{"compound": "GaP", "space_group": "F4̄3m, #216", "system": "In_Ga at the ISF on the (111) plane, charge state 0, relative to its bulk site", "method": "HSE06 on r²SCAN geometries (VASP)", "remark": "not checked against measurements", "segregation energy in a hexagonally stacked layer 0.4 Å from the fault centre towards the cation face [eV]": -0.039, "site energy E_site in hexagonal (ABA) stacking at a distance of 2.8 Å from the central plane of the fault in the anion-face direction [eV]": -0.025}
{"compound": "Si(100)(2×1)-F, one F atop each dimer atom", "system": "etch step (*Si)2(*SiF)Si• + PF5(g) → (*Si)2(*SiF)SiF + PF4(g) (the dangling bond taking F from PF5), 1.18 nm^2 surface supercell", "method": "RPBE//r²SCAN+rVV10", "remark": "r2SCAN+rVV10 missed its lab check on barriers; includes a rearrangement after desorption; its electronic state is in doubt; semilocal DFT tends to lower or remove radicals' barriers; the path was followed in a higher electronic state", "effective activation energy E_a,eff (largest uphill climb from any state to a later one, desorption included) [eV]": 1.11}
{"compound": "AlMe2Cl adsorbed on GaN(10-10), with one F on each top Ga and one H on each top N", "system": "1.01 intact molecules per nm²", "method": "RPBE-D3//r²SCAN+rVV10", "remark": "not checked against measurements; counts from the monomer, though the vapour can be largely dimers; at best metastable, as a reacted form is lower in r2SCAN+rVV10", "E_ad (negative values indicate attraction to the surface) [eV]": -1.10}
{"compound": "pristine (010) facet of Pnma NiSi (smallest lattice constant b)", "system": "C atom (in CH3; bonded to 3 H, and to Si of the surface) of reacted AlMeCl2 (split into AlCl2 (on Ni and Si) and CH3 (on Si)), coverage 0.89 × 10¹⁴ cm⁻²", "method": "RPBE ΔSCF on r²SCAN+rVV10 geometries", "remark": "not checked against measurements; the thin slab distorts; the surface is metastable, as it has a lower form; other products may be lower", "core-level C 1s binding-energy shift (relative to C bonded to 3 H and Al in gaseous AlMeCl2, after adding the adsorbate-free surface's work function) [eV]": -2.54}